DFT results

hydrogen interstitial near the heterointerface of an amorphous Al2O3 film on amorphous SiO2, d = 0.3 Å from interface 2 into a-SiO2, bonding: 1 O (q = +1), 1 Al (q = -1) by HSE06 hybrid DFT (remark: one site in one model; a metastable level; a lower state of another sort isn't counted; the H stays a proton, with its electrons on the stack's own atoms; its depth differs with its charge; this method missed its lab check; includes rebonding) -> ε_vert(0→+1) − E_VBM(a-Al2O3) 0.81 eV, E_rel (q: 0 → +1, after the vertical transition) 4.41 eV, total mass-weighted displacement, +1/0 12.8 amu^½ Å